At the transition-state theory on r2SCAN+rVV10 level, (cyclopentadienyl)tris(dimethylamido)hafnium adsorbed on a full inhibitor layer of 1-octanethiol (bound by OctSH + OH* → C8H17S* + H2O; 4.2 per nm²) on amorphous HfO2 with 6.7 OH per nm² (1.19 nm² cell, gas at 10 Pa) (remark: not checked against measurements; one patch of a glass that a learned potential made; with estimated vibrations) shows a log₁₀ of the equilibrium fractional surface coverage of the undissociated molecule at 250 °C, reactions excluded of -9.3. According to transition-state theory on rev-vdW-DF2//r2SCAN+rVV10, tetrakis(dimethylamido)hafnium adsorbed on a full inhibitor layer of (dimethylamino)trimethylsilane (bound by SiMe3(NMe2) → SiC3H9* + C2H6N*; 1.1 per nm²), less one molecule per cell, on (0001) face of ruthenium with atomic oxygen adsorbed in one of every four hcp hollows (2×2 periodicity) (supercell area 1.76 nm², p_gas = 10 Pa) (remark: not checked against measurements; with estimated vibrations) has a log₁₀ of the equilibrium fractional surface coverage of the undissociated molecule at 250 °C, reactions excluded of 0.0. At the transition-state theory on r2SCAN+rVV10 level, (ethylcyclopentadienyl)(pyrrolyl)ruthenium adsorbed on a full inhibitor layer of acetic acid (bound by AcOH → C2H3O2* + ½ H2; 5.6 per nm²) on pristine (100) surface of TiN (supercell area 1.78 nm², p_gas = 10 Pa) (remark: not checked against measurements; its electronic state is in doubt; with estimated vibrations) shows a log₁₀ of the equilibrium fractional surface coverage of the undissociated molecule at 250 °C, reactions excluded of -9.1.